Calculated properties

Formula & System & Method & Remark & Result \\
\hline
Ia-3 phase of In2O3 in which hafnium substitutes for 6.25% of the indium atoms (1.9×10²¹ dopants per cm³) & ordered array of neutral impurities, 6 nearest-neighbor O, pure host's r2SCAN lattice, local symmetry 2, spin-orbit coupling neglected & LAK on r2SCAN geometries & not checked against measurements; another form is close in energy, and other methods may prefer it & Fermi level above the conduction band edge (undoped host with as many electrons in rigid bands) 1.654 eV; density of states at the Fermi level (undoped host with as many electrons in rigid bands) 2.4e+21 per eV per cm³ \\
InGaZnO4:Si (R3m, 25% substitution on the Zn site, [Si] = 3.1×10²¹ cm⁻³) & crystal with separate Ga and Zn layers, neutral dopants in a periodic supercell, undoped r2SCAN lattice parameters, without SOC & DFT-r2SCAN & not checked against measurements & Fermi level above the conduction band edge (undoped host with as many electrons in rigid bands) 2.683 eV; density of states at the Fermi level (undoped host with as many electrons in rigid bands) 5.6e+21 per eV per cm³ \\
C2/m β-Ga2O3 with 8.33% Ge-for-Ga substitution (3.2×10²¹ dopants per cm³) & neutral dopant in a periodic supercell, site coordinated by 4 O, undoped r2SCAN lattice parameters, Cs site symmetry, without SOC & LAK on r2SCAN geometries & not checked against measurements; another form is close in energy, and other methods may prefer it; the Fermi level is uncertain & Fermi level above the conduction band edge 1.828 eV \\
InGaZnO4:Y (R3m, 25% substitution on the Zn site, [Y] = 3.1×10²¹ cm⁻³) & crystal with separate Ga and Zn layers, neutral dopants in a periodic supercell, undoped r2SCAN lattice parameters, without SOC & DFT-r2SCAN & not checked against measurements & Fermi level above the conduction band edge (undoped host with as many electrons in rigid bands) 1.979 eV; density of states at the Fermi level (undoped host with as many electrons in rigid bands) 3.4e+21 per eV per cm³ \\
Ia-3 phase of In2O3 in which germanium substitutes for 6.25% of the indium atoms (1.9×10²¹ dopants per cm³) & ordered array of neutral impurities, 6 nearest-neighbor O, pure host's r2SCAN lattice, local symmetry -3, spin-orbit coupling neglected & TASK on r2SCAN geometries & not checked against measurements; another form is close in energy, and other methods may prefer it & Fermi level above the conduction band edge (undoped host with as many electrons in jellium) 1.611 eV \\
arsenic-doped Si3Ge (P-4m2) containing 7.5×10²⁰ cm⁻³ of substitutional As_Si (2.08% of that sublattice) & ordered alloy, periodic array of neutral dopants, site beside 2 Si and 2 Ge, at the undoped r2SCAN lattice, site symmetry mm2, no spin-orbit coupling & HSE06 on r2SCAN geometries & not checked against measurements; another form is close in energy, and other methods may prefer it & Fermi level above the conduction band edge (undoped host with as many electrons in rigid bands) 0.404 eV; density of states at the Fermi level (undoped host with as many electrons in rigid bands) 4.1e+21 per eV per cm³ \\
P-doped Ge (Fd-3m, 3.12 at.% substitutional P, 1.4×10²¹ cm⁻³) & periodically doped with neutral impurities, r2SCAN cell parameters from before doping, excluding SOC, CB edge read at the L point & HSE06 on r2SCAN geometries & not checked against measurements; the Fermi level is uncertain; the sampled k-points may miss some valleys & Fermi level above the conduction band edge 0.518 eV \\
2H polytype of MoS2 (P63/mmc) with rhenium replacing 12.5% of the molybdenum (2.3×10²¹ dopant atoms per cm³) & bulk layered compound, periodic impurities in the neutral charge state, lattice vectors from r2SCAN+rVV10 before doping, SOC off & LAK on r2SCAN+rVV10 geometries & not checked against measurements & Fermi level above the conduction band edge (undoped host with as many electrons in rigid bands) 0.181 eV; density of states at the Fermi level (undoped host with as many electrons in rigid bands) 2e+22 per eV per cm³ \\